Calculated properties

| Formula | System | Theory | Remark | Result |
|---|---|---|---|---|
| InGaZnO4 quenched into the amorphous state at 270 K ps⁻¹ | In atom (neighbours O at 2.06, 2.07, 2.28, 2.29 and 2.40 Å; nearest metal Ga at 3.21 Å; 1.85 Å from the defect) at an O vacancy (charge +2; the missing O was bonded to 1 In, 1 Ga and 1 Zn; nearest metals In at 1.9 Å, Zn at 2.0 Å, Ga at 2.5 Å, Ga at 3.1 Å and Ga at 3.3 Å) | r2SCAN | such values missed their lab check, which had only other elements; a learned potential made the glass | QCC C_Q for In-115 -323 MHz; EFG tensor asymmetry 0.53 |
| a-In–Ga–Zn–O with cation ratio In:Ga:Zn = 3:1:2 | In atom (bonded to 6 O; to 7 O without the defect; 2.47 Å from the defect) at an O vacancy holding one H (charge +1; as H on metal; the missing O was bonded to 2 In, 1 Ga and 1 Zn; nearest metals Zn at 2.0 Å, In at 2.1 Å, Ga at 2.3 Å, In at 2.5 Å and Zn at 3.2 Å) | LAK on r2SCAN geometries | such values missed their lab check, which had only other elements; a learned potential made the glass | QCC C_Q for In-115 234 MHz |
| a-In–Ga–Zn–O with cation ratio In:Ga:Zn = 10:1:1 | In atom (bonded to 6 O at 2.17 to 2.29 Å), quenched, defect-free, sample ID 4 | LAK on r2SCAN geometries | such values missed their lab check, which had only other elements; a learned potential made the glass | QCC C_Q for In-115 157 MHz |